Calculated properties

MgTiRhGa (F-43m) by DFT-PBEsol -> mean atomic volume 14.7 Å³/atom
SrGaAlTeSe3 (Aem2), on the lattice of SrInAlTeSe3 by DFT-r2SCAN -> ε(0) 11.5